DFT results

When Co at the Σ7 (21-30)[0001] symmetric tilt grain boundary in hcp Ru (substituting for Ru, 3.28 solute atoms per nm²) is calculated with GGA-PBEsol (remark: the functionals differ on the solute's moment), the magnetic moment of the Co solute is 0.89 μB.
When Co at the Σ11 (113)[1-10] symmetric tilt grain boundary in fcc Cu (substituting for Cu, 4.72 solute atoms per nm²) is calculated with GGA-PBEsol (remark: the solute's site lies off the boundary plane), the magnetic moment of the Co solute is 1.28 μB.